Task: estimate the rev-vdW-DF2 result for a neutral H vacancy (site 1 of 2) in N2H3I3 (space group P21/m) (32-atom cell).
Answer: cell spin magnetic moment 1 μ_B and largest local spin magnetic moment μ_spin 0.376 μ_B

Task: estimate the GGA-PBEsol result for silver-site copper in AgAu5 (space group Cmmm) (substituted fraction x = 1/6) (remark: doubtful).
Answer: electronic density of states near the Fermi level (within about 0.4 eV) 0.270 states/eV per atom

Q: What does MACE-MPA-0 (machine-learned potential) give for the (1 0 1) facet of N2TeU2 (space group I4/mmm) (d_slab = 11.0 Å)?
A: The γ_surf is 1.10 J m⁻².

Q: What does r²SCAN give for a neutral missing sulfur atom (next to 4 In) in In4MgS8Sn (space group R3m) (28 atoms/cell) (remark: doubtful: the average over energy may be far from the value at the Fermi level itself, and can even change the other way)?
A: The electronic density of states near the Fermi level (within about 0.4 eV) is 0.158 states/eV per atom.

Q: What does HSE give for a neutral titanium-on-nickel antisite defect (next to 12 Ni) in Ni7Ti (space group Fm-3m) (32-atom host supercell, Ti-rich regime) (remark: doubtful: it includes the strain energy of another functional's geometry)?
A: The formation enthalpy is -2.58 eV.

Task: estimate the MACE-MPA-0 (machine-learned potential) result for Zn substituting for Pd in YPt5Pd2 (space group Pbam) (1 in 8).
Answer: substitutional energy -0.68 eV

Q: What does HSE give for a neutral nickel-on-aluminum antisite defect (9-fold site) in Al5La3Ni (space group P31m) (27-site supercell, all Δμ = 0 relative to the elemental phases) (remark: doubtful: it includes the strain energy of another functional's geometry)?
A: The formation enthalpy is 0.24 eV.

Task: estimate the GGA-PBEsol result for the (0001) surface of Sr3As2 (space group P-3m1) (6.7 Å film).
Answer: γ_surf 0.43 J m⁻²

Q: What does vdW-DF-cx give for InSiTe3 (space group P-31m)?
A: The formation energy is -0.22 eV/atom.

Task: estimate the HSE result for the (11-20) surface of MgZn3SSe3 (space group P3m1) (7.9 Å film).
Answer: theoretical energy band gap 3.40 eV

Task: estimate the GGA-PBEsol result for the (0 1 0) facet of Al3CoCuRh (space group Amm2) (d_slab = 4.1 Å).
Answer: γ_surf 1.82 J m⁻²

Task: estimate the HSE result for iridium-site lithium in A15 IrV3 (space group Pm-3n) (substituted fraction x = 1/8).
Answer: electronic density of states near the Fermi level (within about 0.4 eV) 0.508 states/eV per atom

Q: What does EAM (force field) give for the (1 1 0) facet of AgAlCuTi (space group P4mm) (d_slab = 8.0 Å)?
A: The γ_surf is 1.22 J m⁻².

Task: estimate the HSE result for neutral interstitial potassium in AgF6KZr (space group P312) (27 atoms/cell).
Answer: largest atomic shift in the host crystal 2.322 Å

Q: What does GGA-PBEsol give for fluorine-site sulfur (site 4 of 5) in F11NaVZr2 (space group C2/m) (substituted fraction x = 1/22)?
A: The substitutional energy is 3.84 eV.

Q: What does GGA-PBEsol give for BPd6Y2 (space group R-3m) (remark: without LO-TO splitting)?
A: The top zone-centre optical mode is 541 cm^-1.